compound & space group & functional & result \\
\hline
trigonal W$_3$MoSe$_6$S$_2$ & No. 156 & r²SCAN & NLO coefficient d$_{powder}$ 9.38 pm/V; max. d$_{SHG}$ (all polarizations parallel) 13.6 pm/V; Miller coefficient 0.007 pm/V \\
triclinic SnV$_3$O$_8$ & No. 1 & PBEsol+U & electronic contribution to the dielectric constant 8.87; lattice contribution to the permittivity ε$_{latt}$ 17.2; refraction index 2.98; linear birefringence 0.299; optical reflectivity at photon energies below E$_g$ 0.247; electronic polarizability volume 21.4 Å³ per formula unit \\